First-principles data

rhombohedral Ba2PtNi(11-20) (R3m, #160), d_slab = 6.5 Å / PBEsol / calculated band gap 0.00 eV
tetragonal BaPdAlSi2 (I-4m2, #119) / HSE06 / calculated band gap 0.00 eV
GaSF (Pnnm) / HSE06+D3 / calculated band gap 4.62 eV
Mo2Re2S5Te3 (Pm) / r2SCAN+D3(BJ) / calculated band gap 0.00 eV
tetragonal NaMg2AlS4(100) (I-42m, #121), d_slab = 6.0 Å / BLYP / calculated band gap 2.00 eV
Sr3As2 (P-3m1) / r2SCAN (remark: doubtful: it relaxed to a cell whose proportions differ from the given one's by over 8%) / calculated band gap 1.36 eV
tetragonal Pd8Sn (I4/mmm, #139) / HSE06 / calculated band gap 0.00 eV
tetragonal RhAu4(100) (I4/m, #87), d_slab = 9.5 Å / HSE06 / calculated band gap 0.00 eV
Tl5BiTe4, (110) film, ~9 Å thick, indexed on the ordered crystal's axes, outermost Tl replaced by Rb / HSE06 / calculated band gap 1.39 eV
Pt2Pd3Cu (P4/mmm), (110) surface, 3.9 Å film / HSEsol / calculated band gap 0.00 eV
Rh2PtIn (I4/mmm), (100) surface, 6.0 Å film / HSE06 / calculated band gap 0.00 eV
orthorhombic Rb2PdBr3I (Amm2, #38) / HSE06 / calculated band gap 2.37 eV